Calculated properties

SeS2 [#5]; PBEsol+D3(BJ) (remark: doubtful: it includes the strain energy of another functional's geometry); ΔE_mix vs. P3221 Se and P3221 S: 23.90 meV atom⁻¹